Task: estimate the r²SCAN result for rhombohedral Li2TiTeO6 (space group R3).
Answer: ρ_calc 4.81 g/cm3 and cohesive energy 4.90 eV/atom

Task: estimate the LDA result for tetragonal NaGa2Al2 (space group I4/mmm).
Answer: ρ_calc 3.84 g/cm3 and DOS(EF) 0.19 per eV per atom

Task: estimate the r²SCAN result for tetragonal RhAsO4 (space group I41md).
Answer: ion-clamped dielectric constant (r²SCAN) 7.47

Q: What does r²SCAN give for cubic Li3CuCl4 (space group Pm-3m) (remark: without LO-TO splitting)?
A: The highest Γ-point phonon frequency is 229 cm^-1.

Q: What does PBE give for RuIrBe2 (space group Fm-3m)?
A: The total magnetic moment per atom is 0.00 μB per atom.

Task: estimate the r²SCAN+rVV10 result for monoclinic Y3IrBr3 (space group P21/m).
Answer: atomic volume 28.5 Å3/atom

Q: What does HSE06 give for Y2O2Se (space group P-3m1)?
A: The calculated smallest valence-to-conduction band separation at the same k-point is 3.43 eV.

Task: estimate the r²SCAN result for LiOsAs (space group P4/nmm).
Answer: enthalpy of formation -0.32 eV/atom

Task: estimate the PET-OMAD, harmonic (on a structure that the potential relaxed and DFT didn't) result for trigonal RbBiP2Se6 (space group P312) (element: Rb).
Answer: lowest Γ-point optical phonon frequency from a machine-learned potential (negative if imaginary) -34 cm^-1, highest Γ-point phonon frequency without LO-TO splitting (machine-learning potential) 438 cm^-1, lowest phonon frequency at cell-doubling wavevectors from a machine-learning potential (negative if imaginary) -31 cm^-1, imaginary soft-mode frequency from an ML potential (most negative value, 0 if none) -34 cm^-1 and highest phonon frequency from a machine-learned interatomic potential 461 cm^-1

Task: estimate the r²SCAN+U result for monoclinic Li2CrF5 (space group C2/m).
Answer: total magnetic moment per atom 0.00 μB per atom

Task: estimate the r²SCAN result for tetragonal BaPdBi3 (space group I4mm).
Answer: ρ_calc 9.09 g/cm3, signed distance to the hull of all other phases (positive above) 86 meV atom⁻¹, cohesive energy 3.11 eV/atom and DOS(EF) 0.61 per eV per atom

Task: estimate the r²SCAN+rVV10 result for LiSi2P5 (space group C2/m).
Answer: signed distance to the hull of all other phases (positive above) 58 meV atom⁻¹ and cohesive energy 3.87 eV/atom